DFT results

NaGaCl2F2 [Cmcm] by r²SCAN → electron density of states mass 0.59 m_e, effective density of conduction states at 300 K 1.1e+19 per cm³, distance to the next conduction band 1.00 eV, hole mass 2.1 m_e, hole density of states mass 4.8 m_e, effective density of valence states at 300 K 2.7e+20 per cm³
AlSiPo [R-3m, #166] by r2SCAN+rVV10 → distance to the next valence band 0.57 eV
GaIn₂Au₆ [P-3m1, #164] by r²SCAN → electrons per atom (filled shells, Au 5d) 9.7, band centre from the Fermi level (filled shells, Au 5d) -4.79 eV, electrons per atom (filled shells, In 5s) 1.4, band centre from the Fermi level (filled shells, In 5s) -5.71 eV, electrons per atom (filled shells, In 5p) 2.2, band centre from the Fermi level (filled shells, In 5p) -3.74 eV
Ti₄SbN₂S [P-6m2, #187] by r²SCAN → interband ε2 (3 eV) 8.8, interband ε2 (5 eV) 9.8